Simulation summary

Calculations on K₂SI₃Br₃ (Fmm2) with LDA yield a ΔHf of -1.04 eV atom⁻¹. With HSE06+BSE, we obtain for YLuAl₂O₆ (P3̄m1) (ε_[11̄00] = +2%, uniaxial) a refractive index at 589 nm including excitonic effects of 1.980.